## In3GaSe3S (space group Pm)
HSE06@PBE results
computed band gap E$_{g}$: 1.0 eV

## pyrochlore lanthanum zirconium oxide, substitutional gallium on the zirconium site (Ga$_\text{Zr}$), substituted fraction x = 1/8
GGA-PBEsol results
energy of substitution: 7.3 eV

## NiCoFe$_{2}$ (space group Pmmm)
GGA-PBEsol results
volume: 11 Å³ per atom

## plumbous bromide (PbBr$_{2}$) (space group Pnma), 2D sheet, number of layers: 3
rev-vdW-DF2 results
conduction band minimum below the vacuum level: 4.5 eV